At the r²SCAN level, CuNi3Se6 [R3] shows a hyperbolic bandwidth of 0.00 eV and a mean ε2 over 800–2500 nm (interband only, no Drude term) of 51.
At the r²SCAN level, Sc3Ir [Cmcm] shows a DOS at EF with SOC of 0.95 per eV per atom and a cohesive energy with SOC of 5.23 eV/atom.
According to r²SCAN, EuMgGa3 [I-4m2] has a N(EF) of 0.32 per eV per atom.
According to r²SCAN, CrRu5Si4 [P4/mmm] has a Cr 3d projected DOS at the Fermi level (states/eV per Cr atom) of 0.81, a Ru 4d projected DOS at the Fermi level (states/eV per Ru atom) of 0.27 and a Si 3p projected DOS at the Fermi level (states/eV per Si atom) of 0.079.
According to r2SCAN+rVV10 shifted to the HSE06 gap, AgTcCl5 [P-1] has a theoretical absorption onset energy minus bandgap of 0.16 eV, an optical absorption edge at 10 μm⁻¹ (direct transitions only) of 2.37 eV, an α at 589 nm (direct transitions only) of 0.53 per μm and an ideal solar cell efficiency η (thickness L = 0.5 μm, direct absorption) of 18.9 %.
At the r²SCAN level, LaSc2Au3 [P4/mmm] shows a La 5d projected DOS at the Fermi level (states/eV per La atom) of 1.20, a La 4f projected DOS at the Fermi level (states/eV per La atom) of 0.12, a Sc 3d projected DOS at the Fermi level (states/eV per Sc atom) of 0.71 and an Au 5d projected DOS at the Fermi level (states/eV per Au atom) of 0.086.
According to r²SCAN, Ca3Zn2Ga2 [Pbcm] has a formation energy from the elements of -0.41 eV/atom.
According to r²SCAN, NpB12 [Fm-3m] has a DOS at EF with SOC of 0.24 per eV per atom.
According to r²SCAN, BaY4Al5 [P4/mmm] has a V/N of 25.4 Å³ per atom.
According to HSE06, CoMn2O4 [P1] has a theoretical bandgap energy of 2.04 eV.
According to r2SCAN+rVV10, La4AuTe2Se [P2/m] has a position of the reflectivity dip of 520 nm and a minimum reflectance of the dip of 18 %.
At the r²SCAN level, La3AgGa3Ge2 [P-62m] shows an ε′(633 nm) of -1.3 and an ε″(633 nm) of 32.